With r2SCAN, we obtain for TiPt6Sn (I4/mmm) an ω_log (r2SCAN) of 9.7 meV and a product λ⟨ω²⟩ of EPC constant and mean square phonon frequency of 30 meV². Calculations on titanium vanadium molybdenum carbide (Ti2VMoC4) (P63/mmc) with r2SCAN yield an ω_log (r2SCAN) of 35.8 meV, a clean-limit London penetration depth (r2SCAN) of 97 nm, a r2SCAN superconducting coherence length in the clean limit of 381 nm and an electron–phonon coupling constant times mean square phonon energy in r2SCAN of 904 meV². With r2SCAN, we obtain for Ti2WB2C2 (R-3m) an ω_log (r2SCAN) of 23.9 meV, a clean-limit London penetration depth (r2SCAN) of 52 nm, a r2SCAN superconducting coherence length in the clean limit of 219 nm, a spread of SC gap Δ(k) over the FS, r2SCAN of 65 % and an electron–phonon coupling constant times mean square phonon energy in r2SCAN of 874 meV². Calculations on CaB2 (P6/mmm) with r2SCAN yield an ω_log (r2SCAN) of 35.8 meV, a clean-limit London penetration depth (r2SCAN) of 63 nm, a r2SCAN superconducting coherence length in the clean limit of 10 nm, a spread of SC gap Δ(k) over the FS, r2SCAN of 247 % and an electron–phonon coupling constant times mean square phonon energy in r2SCAN of 1980 meV². Calculations on LiMgTi2TaC2O3 (R3m) with r2SCAN yield an ω_log (r2SCAN) of 32.2 meV, a clean-limit London penetration depth (r2SCAN) of 62 nm, a r2SCAN superconducting coherence length in the clean limit of 895 nm and an electron–phonon coupling constant times mean square phonon energy in r2SCAN of 808 meV². Calculations on intermetallic SrPd2Sn (R-3m) with r2SCAN yield an ω_log (r2SCAN) of 8.8 meV, a clean-limit London penetration depth (r2SCAN) of 38 nm, a r2SCAN superconducting coherence length in the clean limit of 7178 nm and an electron–phonon coupling constant times mean square phonon energy in r2SCAN of 46 meV². With r2SCAN, we obtain for hafnium titanium niobium nitride (Hf3Ti2NbN6) (Cm) an ω_log (r2SCAN) of 24.5 meV, a clean-limit London penetration depth of 56 nm, a r2SCAN superconducting coherence length in the clean limit of 35 nm, a spread of SC gap Δ(k) over the FS, r2SCAN of 32 % and an electron–phonon coupling constant times mean square phonon energy in r2SCAN of 1016 meV². With r2SCAN, we obtain for titanium niobium carbide (TiNbC2) (P4/mmm) an ω_log (r2SCAN) of 36.4 meV, a clean-limit London penetration depth (r2SCAN) of 41 nm, a r2SCAN superconducting coherence length in the clean limit of 128 nm, a spread of SC gap Δ(k) over the FS, r2SCAN of 69 %, an electron–phonon coupling constant times mean square phonon energy in r2SCAN of 1288 meV² and a clean-limit depairing current density of 48 MA/cm². Calculations on Nb6MoB8C3 (P-3m1) with r2SCAN yield an ω_log (r2SCAN) of 26.6 meV, a clean-limit London penetration depth (r2SCAN) of 63 nm, a r2SCAN superconducting coherence length in the clean limit of 42 nm, a spread of SC gap Δ(k) over the FS, r2SCAN of 39 %, an electron–phonon coupling constant times mean square phonon energy in r2SCAN of 1114 meV² and a thermodynamic critical field μ₀H_c(T = 0 K) of 96 mT. With r2SCAN, we obtain for thorium tin boride (Th5Sn3B) (P63/mcm) an ω_log (r2SCAN) of 10.1 meV, a clean-limit London penetration depth (r2SCAN) of 103 nm, a r2SCAN superconducting coherence length in the clean limit of 165 nm, a spread of SC gap Δ(k) over the FS, r2SCAN of 55 % and an electron–phonon coupling constant times mean square phonon energy in r2SCAN of 134 meV². Calculations on sodium molybdenum nitride (NaMo3N4) (R3m) with r2SCAN yield an ω_log (r2SCAN) of 37.2 meV, a clean-limit London penetration depth (r2SCAN) of 87 nm, a r2SCAN superconducting coherence length in the clean limit of 68 nm, a spread of SC gap Δ(k) over the FS, r2SCAN of 67 % and an electron–phonon coupling constant times mean square phonon energy in r2SCAN of 1127 meV². Calculations on Nb3As2Te2 (P-3m1) with r2SCAN yield an ω_log (r2SCAN) of 11.3 meV, a clean-limit London penetration depth (r2SCAN) of 105 nm, a r2SCAN superconducting coherence length in the clean limit of 51 nm, a spread of SC gap Δ(k) over the FS, r2SCAN of 60 % and an electron–phonon coupling constant times mean square phonon energy in r2SCAN of 193 meV².